First-principles data

[r2SCAN meta-GGA] RbSr2O6I (R-3): average electron effective mass = 0.56 m0